DFT results

Crystal & Symmetry & Theory & Result \\
\hline
hcp Re & P63/mmc & LDA & density of states within about 0.2 eV of the Fermi level 0.775 states/eV per atom; mean Fermi velocity 5.276 10⁵ m/s \\
BaMg2Si2 & I4/mmm & PBEsol & density of states within about 0.2 eV of the Fermi level 0.305 states/eV per atom; shear modulus (Hill average) 41.01 GPa; Young's modulus (Hill average) 97.93 GPa; elastic constant C11 107.6 GPa; elastic constant C12 22.09 GPa; elastic constant C13 34.94 GPa \\